DFT results

Within DFT-r2SCAN, Ge2TaO6 (space group C2) is found to have a formation energy per atom of -2.20 eV atom⁻¹.
Within r2SCAN+rVV10, Co2Au2Se5 (space group P2/m) is found to have a net magnetic moment μ of 0.00 μ_B/atom.
Mn2IrAl (space group I-4m2) was studied in DFT-r2SCAN, where its largest site-resolved magnetic moment equals 3.59 μB, its μ_0M_s equals 0.01 T, its abs(P(EF)) equals 62 % and its min(E_non-FM) − EFM equals -125 meV per magnetic atom.
Within r2SCAN+U+rVV10, the (100) facet of PbMnGeO4 (space group Pnma) is found to have a specific surface energy of 0.42 J m⁻².
Within DFT-r2SCAN, AgOF (space group P-1) is found to have a net magnetic moment μ of 0.00 μ_B/atom.
monoclinic TlGaSe2 (space group C2/c) was studied in r2SCAN+rVV10, where its energy released on O2 uptake equals 4.56 eV per molecule and its O2 mass uptake (step 1) equals 5.6 %.
Within DFT-r2SCAN, MgScTi3V3N8 (space group R-3m) is found to have a largest site-resolved magnetic moment of 1.48 μB, a μ_0M_s of 0.00 T, an abs(P(EF)) of 0.00 % and a min(E_non-FM) − EFM of -110 meV per magnetic atom.
CoPd5Si3 (space group Amm2) was studied in DFT-PBEsol, where its computed band gap equals 0.00 eV.
Gd3O4 (space group C2/m) was studied in r2SCAN+rVV10, where its density ρ equals 8.18 g/cm³, its ΔE vs. competing phases equals 36 meV atom⁻¹ and its cohesive energy equals 7.02 eV atom⁻¹.
Within derived from r2SCAN and from the RPA on formation and cohesion (on r2SCAN's orbitals), CaIrAl2 (space group Cmcm) is found to have an unsigned error in the DFT E_form relative to RPA of 0.08 eV atom⁻¹.
CaRuO5 (space group P2_1/c) was studied in DFT-r2SCAN (remark: the magnetic order is undecided), where its net magnetic moment μ equals 0.14 μ_B/atom.
Within DFT-r2SCAN, Fe8AsS7 (space group P4mm) is found to have a computed band gap of 0.00 eV.